According to r²SCAN+rVV10 with HSE06 band edges, a La3TaO7 (100)/Bi2GeO5 (100) heterostructure has a band offset VBM(La3TaO7) − VBM(Bi2GeO5) of 1.01 eV and a band offset CBM(La3TaO7) − CBM(Bi2GeO5) of 2.40 eV.
According to r²SCAN+rVV10 with HSE06 band edges, a hexagonal CdSe (10-10)/ScPdSb (100) heterostructure has a band offset VBM(CdSe) − VBM(ScPdSb) of -1.65 eV and a band offset CBM(CdSe) − CBM(ScPdSb) of -0.590 eV.
At the r²SCAN+rVV10 with HSE06 band edges level, Pm-3m Ca3BiN(110) on Fm-3m SrF2(110), fit 2 shows a band offset VBM(Ca3BiN) − VBM(SrF2) of 7.87 eV and a band offset CBM(Ca3BiN) − CBM(SrF2) of -0.496 eV.
According to r²SCAN+rVV10 with HSE06 band edges, Fm-3m NaBr(100) on P63/mmc CaIn2P2(10-10) has a band offset VBM(NaBr) − VBM(CaIn2P2) of -4.56 eV and a band offset CBM(NaBr) − CBM(CaIn2P2) of -0.361 eV.
At the r²SCAN+rVV10 with HSE06 band edges level, a Ta3N5 (110)/TiO2 (112) [I41/amd] heterostructure, lattice match 3 shows a band offset VBM(Ta3N5) − VBM(TiO2) of 1.90 eV and a band offset CBM(Ta3N5) − CBM(TiO2) of 0.539 eV.
According to r²SCAN+rVV10 with HSE06 band edges, F-43m InSb(111)A on P63/mmc WS2(0001) has a band offset VBM(InSb) − VBM(WS2) of 1.04 eV and a band offset CBM(InSb) − CBM(WS2) of -0.374 eV.
According to r²SCAN+rVV10 with HSE06 band edges, a Bi2Al4O9 (001)/ZrOS (100) heterostructure, lattice match 3 has a band offset VBM(Bi2Al4O9) − VBM(ZrOS) of -0.368 eV and a band offset CBM(Bi2Al4O9) − CBM(ZrOS) of 0.00963 eV.
At the r²SCAN+rVV10 with HSE06 band edges level, an AgBr (100)/Ge (100) heterostructure shows a band offset VBM(AgBr) − VBM(Ge) of -0.742 eV and a band offset CBM(AgBr) − CBM(Ge) of 0.531 eV.
At the r²SCAN+rVV10 with HSE06 band edges level, a hexagonal MoS2 (0001)/Cu2CdGeTe4 (103) heterostructure shows a band offset VBM(MoS2) − VBM(Cu2CdGeTe4) of -0.840 eV and a band offset CBM(MoS2) − CBM(Cu2CdGeTe4) of 0.0807 eV.
According to r²SCAN+rVV10 with HSE06 band edges, a Ga2AsP (100) [zincblende (110)]/YSF (10-10) heterostructure has a band offset VBM(Ga2AsP) − VBM(YSF) of 1.54 eV and a band offset CBM(Ga2AsP) − CBM(YSF) of -0.237 eV.
At the r²SCAN+rVV10 with HSE06 band edges level, a ZnAl2S4 (110)/In2Se3 (10-10) heterostructure shows a band offset VBM(ZnAl2S4) − VBM(In2Se3) of -1.06 eV and a band offset CBM(ZnAl2S4) − CBM(In2Se3) of 0.492 eV.
At the r²SCAN+rVV10 with HSE06 band edges level, a SrSnO3 (001)/CuInS2 (110) heterostructure shows a band offset VBM(SrSnO3) − VBM(CuInS2) of -2.38 eV and a band offset CBM(SrSnO3) − CBM(CuInS2) of 0.00199 eV.
At the r²SCAN+rVV10 with HSE06 band edges level, a BaO (100)/Ge (100) heterostructure, lattice match 3 shows a band offset VBM(BaO) − VBM(Ge) of -1.90 eV and a band offset CBM(BaO) − CBM(Ge) of 0.653 eV.
According to r²SCAN+rVV10 with HSE06 band edges, Pnma ThS2(001) on P63mc CdSe(10-10) has a band offset VBM(ThS2) − VBM(CdSe) of 0.500 eV and a band offset CBM(ThS2) − CBM(CdSe) of 0.690 eV.
According to r²SCAN+rVV10 with HSE06 band edges, P-3m1 ThCu2P2(0001) on F-43m InP(111)B has a band offset VBM(ThCu2P2) − VBM(InP) of 0.464 eV and a band offset CBM(ThCu2P2) − CBM(InP) of -0.568 eV.
At the r²SCAN+rVV10 with HSE06 band edges level, F-43m TiPtGe(110) on Pnma Ca2Ge(011) shows a band offset VBM(TiPtGe) − VBM(Ca2Ge) of -0.410 eV and a band offset CBM(TiPtGe) − CBM(Ca2Ge) of 0.400 eV.
According to r²SCAN+rVV10 with HSE06 band edges, a Sb2Te3 (0001)/BaMoO4 (101) heterostructure has a band offset VBM(Sb2Te3) − VBM(BaMoO4) of 2.38 eV and a band offset CBM(Sb2Te3) − CBM(BaMoO4) of -2.93 eV.
At the r²SCAN+rVV10 with HSE06 band edges level, P63/mmc BN(0001) on R-3m Cs2O(0001) shows a band offset VBM(BN) − VBM(Cs2O) of -3.84 eV and a band offset CBM(BN) − CBM(Cs2O) of -0.595 eV.
According to r²SCAN+rVV10 with HSE06 band edges, an AlP (110)/GaAs (110) heterostructure has a band offset VBM(AlP) − VBM(GaAs) of -1.29 eV and a band offset CBM(AlP) − CBM(GaAs) of -0.335 eV.
At the r²SCAN+rVV10 with HSE06 band edges level, a Ba3P2O8 (0001)/SiSe2 (100) heterostructure shows a band offset VBM(Ba3P2O8) − VBM(SiSe2) of 0.684 eV and a band offset CBM(Ba3P2O8) − CBM(SiSe2) of 5.09 eV.
According to r²SCAN+rVV10 with HSE06 band edges, F-43m LiZnN(110) on F-43m CdS(110) has a band offset VBM(LiZnN) − VBM(CdS) of 0.828 eV and a band offset CBM(LiZnN) − CBM(CdS) of 0.617 eV.
According to r²SCAN+rVV10 with HSE06 band edges, a K3OI (100)/Rb3AuO (100) heterostructure has a band offset VBM(K3OI) − VBM(Rb3AuO) of 0.0505 eV and a band offset CBM(K3OI) − CBM(Rb3AuO) of 1.43 eV.
At the r²SCAN+rVV10 with HSE06 band edges level, a GaP (110)/ThO2 (110) heterostructure shows a band offset VBM(GaP) − VBM(ThO2) of 2.91 eV and a band offset CBM(GaP) − CBM(ThO2) of -0.908 eV.
According to r²SCAN+rVV10 with HSE06 band edges, a LaP (100)/NiO (100) heterostructure has a band offset VBM(LaP) − VBM(NiO) of 2.17 eV and a band offset CBM(LaP) − CBM(NiO) of -2.38 eV.